Simulation summary

Calculations on Ag on Se's site in free-standing monolayer 2H-WSe2 with rev-vdW-DF2 yield a q at E_F = E_VBM + E_g/2 of 0.00 e.